Calculated properties

crystal  space group  case  functional  remark  result
monoclinic Ga₂O₃  -  Al_Ga–Hᵢ pair, charge +1, at a 6-fold site of Ga, Cs symmetry, local vibrational mode: the highest of 2, mainly a stretch of O-H  RPBE at r2SCAN's lattice  -  harmonic wavenumber 3508 cm⁻¹
1L-WSe₂ on 2L-MoSe₂ (AbA CaC AcA from the bottom)  -  sites labeled bottom to top, uppercase for anions and lowercase for cations, strained to the same lattice parameter  DFT-LDA  not checked against measurements  in-plane lattice parameter a 3.247 Å; electrostatic potential difference (vacuum above minus vacuum below) 114.2 mV; out-of-plane polarization P_2D (positive upward) 1.011 pC/m
thermal (plasma-free) ALD of Rh on Rh(111), Rh(CH₂CHCH₂)₃ + O₃ chemistry  -  doses: 10 Pa for 2 s then 100 Pa for 10 s, with 5 s purges  a mean-field microkinetic model on RPBE//rev-vdW-DF2 (worse than guessing on published processes)  this model missed its lab check; depends on steps whose barriers are unknown; the model has no sink for the precursor's carbon, so any that stays limits growth; no growth of Rh; that may be false, as this functional puts deposition too far uphill  net growth per cycle of rhodium at a deposition temperature of 400 °C -0.14 atoms/nm²
Si(110), with one F on each top Si atom  -  etch step (*Si)SiF3 → *SiF + SiF2(g) (SiF2 leaving; once the site has reacted with 2 F2), 1.25 nm² cell  rev-vdW-DF2//r2SCAN+rVV10  r2SCAN+rVV10 missed its lab check on barriers  activation energy barrier 1.33 eV
organosilica glass (SiCOH) with Si:CH3 = 3:2 (model composition Si₂₇C₁₈O₄₅H₅₄)  -  one HF molecule, bottleneck geometry for a single cell: centre to nearest atom of the empty glass 1.49 Å, shortest guest–glass separation H···O 1.56 Å  r2SCAN+rVV10  not checked against measurements; the glass is a bond-switching model; what the saddle joins is unconfirmed; a lower path may be missing; the top is approximate, as no saddle converged  overall permeation barrier along the optimal minimum-energy path (MEP) through the glass, referenced to the isolated gas species -0.10 eV; Ea for diffusion (highest transition state on the easiest route through the glass vs. the most stable site) 0.43 eV; ZPE-corrected minus uncorrected permeation barrier 0.08 eV
NO adsorbed on Al-terminated θ-CuAl2(001)  -  -  rev-vdW-DF2  some starts fell apart, so it may be short-lived  change in zero-point energy upon adsorption 0.05 eV; Bader charge on the adsorbate (net) -2.28 e; adsorption-induced work function change at a coverage of one adsorbate per 1.46 nm² 0.35 eV; highest adsorbate normal-mode frequency (harmonic approximation) 769 cm⁻¹
free pair of neutral phosphorus and krypton atoms  -  lowest-lying state found, classical elastic scattering, repulsive part of the interaction, vs. relative kinetic energy  scalar-relativistic PBE0  not checked against measurements  momentum-transfer cross section at 100 eV 3.95 Å²; momentum-transfer cross section at 300 eV 2.24 Å²; momentum-transfer cross section at 1000 eV 1.07 Å²; momentum-transfer cross section at 3000 eV 0.502 Å²
amorphous In-Zn oxide (In:Zn = 1:3)  -  O atom (bonded to 1 In and 3 Zn; 3.41 Å from the defect) at interstitial H (charge -1; as a hydroxyl; nearest metals Zn at 2.2 Å, Zn at 2.4 Å, Zn at 2.4 Å, Zn at 2.4 Å and Zn at 2.4 Å)  r²SCAN  not checked against measurements; a learned potential made the glass; it may ionize in a larger cell; metals trap two of the electrons, and in HSE06 such forms are almost never as stable as charge +1; without the cell's charged background, about 0.2 eV higher per unit of positive charge; with the core hole its sign may differ  initial-state oxygen 1s core-electron binding energy minus its mean value in the film without defects 0.37 eV; initial-state O 1s core-level binding energy shift relative to the same atom in the defect-free structure 0.20 eV
OH-terminated a-Al₂O₃ (7.2 groups/nm²) following O–H* + Mo[NC(CH3)3]2[N(CH3)2]2(g) → O–Mo[NC(CH3)3]2[N(CH3)2]* + HN(CH3)2(g)  -  reaction Mo(NtBu)2(NMe2)* + H2 → MoH(NtBu)2* + HNMe2, supercell area of 2.22 nm²  r2SCAN+rVV10  one patch of a glass that a learned potential made; the precursor's own reaction is doubtful; the slab has a lower form  partial charge of the reacting Al atom at the transition state from Bader analysis 2.59 e; partial charge of the reacting Mo atom at the transition state from Bader analysis 2.32 e; partial charge of the reacting N atom at the transition state from Bader analysis -1.31 e
surface reaction Si₃H₈* + Cl* → SiH₃SiH₂SiH₂* + HCl* on the Ru/Si-terminated (110) surface of CsCl-type RuSi  -  -  rev-vdW-DF2  -  stretched Si-H bond length in the TS geometry (bond breaking) 2.13 Å; H···Cl distance in the TS geometry (bond making) 1.44 Å; imaginary frequency of the transition state (magnitude, rigid slab) 166 cm⁻¹; transition-state net Bader charge of the adsorbate 0.34 e; ZPE correction to Ea,fwd -0.10 eV
HfO₂ in non-crystalline form  -  one Ne atom, saddle point at a single cell's diffusion bottleneck, in an Hf4O4 ring, centered 1.37 Å from the closest atom of the guest-free glass, closest contact d(Ne–O) = 2.12 Å  r2SCAN+rVV10  a learned potential made the glass; bonds of the glass change  net Bader charge of the neon atom -0.06 e; Δr_max of the host atoms 0.94 Å; strain energy E_strain of the host glass 1.62 eV
tetragonal P42/nmc HfO₂ with La and W substituting 6.25% and 3.12% of the cations, respectively  -  no applied stress, one SQS realization with cell contents Hf₂₉La₂WO₆₄  DFT-LDA  the same calculation in r2SCAN+rVV10 missed its lab check; the tetragonal cell is distorted, and is tetragonal only on average  energy relative to the polar o-phase (Pca2_1) 15.2 meV per formula unit
gas-phase ligand exchange between WOF₄ and BH₃ to form WH(O)F₃ and BH₂F  -  -  transition-state theory with Eckart tunneling on CCSD(T)//ωB97X-D3(BJ)  not checked against measurements; in ωB97M-V at 300 °C it's limited by collisions, so only an upper bound; overstated, as the saddle lies below the reactants; a second search found a slower path, over a saddle; its basis overbinds saddles with such heavy atoms, so the barrier is probably too low  log₁₀[k∞(100 °C)/(cm³ molec⁻¹ s⁻¹)] -9.2; log₁₀[k∞(200 °C)/(cm³ molec⁻¹ s⁻¹)] -9.3; log₁₀[k∞(300 °C)/(cm³ molec⁻¹ s⁻¹)] -9.4; log₁₀[k∞(400 °C)/(cm³ molec⁻¹ s⁻¹)] -9.7
La4Si4I3  C2/m  r2SCAN structure, axes b < c < a  PBEsol + Boltzmann transport with a constant mean free path  the same calculation in r2SCAN missed its lab check; without dispersion, so weakly bound layers or chains may lie too far apart; may not be converged; so anisotropic that a polycrystal's value can lie far from the mean  directional mean of the ordinary Hall coefficient for ωcτ ≪ 1 at 295 K (RH < 0 for electrons) -16.5 ×10⁻¹⁰ m³/C
a free-standing (110) film of 8 cation layers cut from cubic (fluorite, Fm-3m) CeO2  -  with 2 HF taken up on each face per 42 Å² cell  r2SCAN+rVV10  not checked against measurements; sensitive to the arrangement of H  ⟨q_Bader⟩ of cations in cation layer 7 (numbered from the higher-E_vac side) 2.40 e; ⟨q_Bader⟩ of cations in cation layer 8 (numbered from the higher-E_vac side) 2.41 e
4H-SiC (P63mc) with N on 0.781% of the C sites (3.8×10²⁰ cm⁻³)  -  periodic array of neutral dopants, site beside 4 Si (hexagonal), at the undoped r2SCAN lattice, site symmetry 3m, no spin-orbit coupling  r²SCAN  not checked against measurements; another form is close in energy, and other methods may prefer it  number of conduction electrons per impurity atom 1
the aqueous reaction Si(CH3)3(OSiH3) + H3PO4 → Si(CH3)3(OP(O)(OH)2) + SiH3(OH)  -  undissociated molecules at 1 mol/L in pure water, no explicit solvent  ωB97M-V/SMD//B3LYP-D4  checked against only a few measurements  Gibbs free energy of reaction at 25 °C -2.2 kJ mol⁻¹; electronic reaction energy -6.3 kJ mol⁻¹
the gas-phase dissociative electron attachment e⁻ + ZrCl4(NCMe) → ZrCl4⁻ + MeCN  -  NCMe: acetonitrile  B2GP-PLYP-D3(BJ)//ωB97X-D3(BJ)  not checked against measurements  thermochemical reaction threshold ΔE(0 K) -0.75 eV
free pair of neutral krypton and silver atoms  -  lowest electronic state found, interaction energy divided by the bare nuclear Coulomb repulsion  scalar-relativistic r2SCAN  not checked against measurements  ratio of the interatomic potential to the unscreened nuclear Coulomb repulsion at 2.2 Å 0.000121; ratio of the interatomic potential to the unscreened nuclear Coulomb repulsion at 2.4 Å 5.86e-05; ratio of the interatomic potential to the unscreened nuclear Coulomb repulsion at 2.6 Å 2.72e-05; ratio of the interatomic potential to the unscreened nuclear Coulomb repulsion at 2.8 Å 1.12e-05; ratio of the interatomic potential to the unscreened nuclear Coulomb repulsion at 3 Å 3.1e-06
an isolated pair of neutral Ti and Ge atoms  -  lowest electronic state found  scalar-relativistic r2SCAN  -  E_HOMO at R = 0.25 Å -5.67 eV; E_HOMO at R = 0.3 Å -4.61 eV; E_HOMO at R = 0.35 Å -4.19 eV; E_HOMO at R = 0.4 Å -4.69 eV; E_HOMO at R = 0.45 Å -4.89 eV; E_HOMO at R = 0.5 Å -4.00 eV
clean (100) surface of TiN  -  reaction Mo(NMe2)4 → C8H23MoN4* + H* (by C-H scission, on the surface's metal atoms; Mo(NMe2)4 = tetrakis(dimethylamido)molybdenum) at a full inhibitor layer of acetylacetone (enol) (bound by Hacac → C5H7O2* + ½ H2; 3.4 per nm²), supercell area 1.78 nm², p_gas = 10 Pa  transition-state theory on optB88-vdW//r2SCAN+rVV10  not checked against measurements; from a constrained structure, not a true saddle; its electronic state is in doubt; the final products' energy is unknown; with estimated vibrations  common logarithm of the net per-site reaction rate in s⁻¹ at 150 °C, competition from other reactions ignored -40.7; common logarithm of the net per-site reaction rate in s⁻¹ at 250 °C, competition from other reactions ignored -34.2; common logarithm of the net per-site reaction rate in s⁻¹ at 350 °C, competition from other reactions ignored -29.8
clean Cu(100)  -  ordered monolayer of the thiol C18H38S (R-SH → RS* + ½ H2, R = octadecyl), grafting density 3.94 molecules/nm², 1 per simulation cell  BEEF-vdW on rev-vdW-DF2 geometries  not checked against measurements  bare-surface work function Φ0 4.73 eV
InGaZnO₄ quenched into the amorphous state at 3 K ps⁻¹  -  O atom (bonded to 1 In, 1 Ga and 1 Zn; 3.90 Å from the defect) at interstitial H (charge -1; as H on metal; nearest metals In at 1.8 Å, Zn at 1.9 Å, Zn at 2.1 Å, Zn at 2.3 Å and In at 3.2 Å)  LAK on r2SCAN geometries  such values missed their lab check; a learned potential made the glass; usually not the lowest form at this charge; includes a lasting rearrangement of the glass  oxygen-17 quadrupolar coupling C_Q 4.73 MHz
Ti₂CN  I4₁/amd, tetragonal  vacancy-mediated Mo diffusion, ordered-alloy cell, substitutional defect at Ti as a complex with a Ti monovacancy  r²SCAN  not checked against measurements  binding energy of the solute–vacancy pair (positive values mean binding) 0.35 eV